DFT results

Task: estimate the rVV10 result for In3Bi2SbS6 (Cm).
Answer: volume per atom 27.6 A^3/atom

Q: What does HSE06 give for the (100) surface of Ti7Rh (Immm) (4.6 Å film) (remark: doubtful: it includes the strain energy of another functional's geometry)?
A: The surface energy is 2.16 J/m2.